Within optB88-vdW, Sr2Bi2O7 (space group Imma) (-1.6% uniaxial strain along [001]) is found to have an energy relative to the unstrained cell of 1.897 meV/atom and a uniaxial stress, positive in tension of -2.378 GPa.

In2Ga2As3Sb (space group P3m1) (+0.5% biaxial strain in the (0001) plane) was studied in GFN1-xTB (tight binding), where its energy relative to the unstrained cell equals 0.377 meV/atom and its mean in-plane stress, positive in tension equals 0.451 GPa.

Within LDA, Al4P2AsSb (space group Amm2) (-0.75% biaxial strain in the (001) plane) is found to have an energy relative to the unstrained cell of 0.915 meV/atom and a mean in-plane stress, positive in tension of -0.861 GPa.

MAX-phase V₂CGe (+3.38% shear strain between [1-100] and [11-20]) was studied in SevenNet-0 (machine-learned potential), where its energy relative to the unstrained cell equals 1.548 meV/atom and its shear stress equals 1.237 GPa.

Within r²SCAN, Rb2InBiI6 (space group R-3) (-3.6% biaxial strain in the (11-20) plane) is found to have an energy relative to the unstrained cell of 6.491 meV/atom and a mean in-plane stress, positive in tension of -0.640 GPa.

Within PET-MAD-S 1.6 (machine-learned potential), tetragonal SnCdCu₂Te₄ (space group I4̄2m) (+0.75% uniaxial strain along [100]) is found to have an energy relative to the unstrained cell of 0.146 meV/atom and a uniaxial stress, positive in tension of 0.219 GPa.

Within MACE-MPA-0 (machine-learned potential), ZrTi3Si4 (space group Cm) (-2% uniaxial strain along [100]) is found to have an energy relative to the unstrained cell of 2.717 meV/atom and a uniaxial stress, positive in tension of -2.711 GPa.

B2 GaCo (+2% uniaxial strain along [001], other dimensions held) was studied in LDA, where its energy relative to the unstrained cell equals 3.462 meV/atom and its uniaxial stress, positive in tension equals 4.649 GPa.

Within PBEsol+D3, Na2InGaH4 (space group Amm2) (+2.4% uniaxial strain along [001]) is found to have an energy relative to the unstrained cell of 0.984 meV/atom and a uniaxial stress, positive in tension of 0.833 GPa.

Within r²SCAN, tetragonal Ga₄Re₃MnSi₄ (space group I4mm) (-1.5% uniaxial strain along [110]) is found to have an energy relative to the unstrained cell of 3.147 meV/atom and a uniaxial stress, positive in tension of -5.083 GPa.

Within MACE-MPA-0 (machine-learned potential), C11b AlCr₂ (space group I4/mmm) (-1.6% biaxial strain in the (110) plane) is found to have an energy relative to the unstrained cell of 6.617 meV/atom and a mean in-plane stress, positive in tension of -5.216 GPa.

tetragonal Hg₂GeTe₄ (space group I4̄) (+3.38% shear strain between [001] and [100]) was studied in r²SCAN+SOC, where its energy relative to the unstrained cell equals 2.140 meV/atom and its shear stress equals 0.608 GPa.

Within AM05, tetragonal AlBAs₂ (space group P4̄m2) (+0.5% biaxial strain in the (001) plane) is found to have an energy relative to the unstrained cell of 0.463 meV/atom and a mean in-plane stress, positive in tension of 0.819 GPa.

orthorhombic Ga₂Ag₃Ca (space group Cmmm) (+2% biaxial strain in the (001) plane) was studied in HISS (remark: doubtful), where its energy relative to the unstrained cell equals 6.373 meV/atom.

Within PBEsol, trigonal Sn₃Ge₈Si (space group P3m1) (+6.75% shear strain between [11-20] and [0001]) is found to have an energy relative to the unstrained cell of 10.43 meV/atom and a shear stress of 1.865 GPa.

stannite-type SnZnCu₂S₄ (+1.5% uniaxial strain along [100]) was studied in PET-OMat-S (machine-learned potential), where its energy relative to the unstrained cell equals 0.714 meV/atom and its uniaxial stress, positive in tension equals 0.753 GPa.

rhombohedral AlScBi₂O₆ (space group R3) (+1.5% biaxial strain in the (0001) plane, other dimensions held) was studied in PET-OMAD-S (machine-learned potential), where its energy relative to the unstrained cell equals 5.704 meV/atom and its mean in-plane stress, positive in tension equals 4.836 GPa.

Within SOGGA11, alpha-GaN (+1.2% uniaxial strain along [1-100]) is found to have an energy relative to the unstrained cell of 1.334 meV/atom and a uniaxial stress, positive in tension of 3.245 GPa.

Within PET-OMat-S (machine-learned potential), cubic Ca₂Ge (space group Fm3̄m) (+0.75% biaxial strain in the (001) plane) is found to have an energy relative to the unstrained cell of 0.869 meV/atom and a mean in-plane stress, positive in tension of 0.593 GPa.

Within rSCAN, rhombohedral Bi₂S₃ (space group R3̄c) (+1.6% uniaxial strain along [0001]) is found to have an energy relative to the unstrained cell of 0.642 meV/atom and a uniaxial stress, positive in tension of 0.491 GPa.

Within PBEsol, orthorhombic ZrAl₂O₅ (space group Cmcm) (+0.5% biaxial strain in the (001) plane) is found to have an energy relative to the unstrained cell of 0.527 meV/atom and a mean in-plane stress, positive in tension of 1.514 GPa.

trigonal SnHfS₄ (space group P3̄m1) (+0.5% biaxial strain in the (0001) plane) was studied in rev-vdW-DF2, where its energy relative to the unstrained cell equals 0.523 meV/atom and its mean in-plane stress, positive in tension equals 0.760 GPa.

Within PBEsol, rhombohedral AlGa₄BN₆ (space group R3) (-1% uniaxial strain along [0001]) is found to have an energy relative to the unstrained cell of 1.157 meV/atom and a uniaxial stress, positive in tension of -3.638 GPa.

MgGa2Se2Te2 (space group C2) (+1% biaxial strain in the (100) plane) was studied in PBEsol, where its energy relative to the unstrained cell equals 0.839 meV/atom and its mean in-plane stress, positive in tension equals 0.468 GPa.